monoclinic Hf2Ta6SiGe3 (space group C2) | DFT (PBEsol) | formation energy: -0.48 eV/atom
Ir3Si2 (space group P-3m1) | r2SCAN+rVV10 (remark: doubtful: it includes the strain energy of another functional's geometry) | formation energy: -0.68 eV/atom
triclinic PSnF7 (space group P-1) | optB86b-vdW (remark: doubtful: it includes the strain energy of another functional's geometry) | formation energy: -2.58 eV/atom
orthorhombic HfTi2N (space group Cmmm) | DFT (PBEsol) | formation energy: -1.13 eV/atom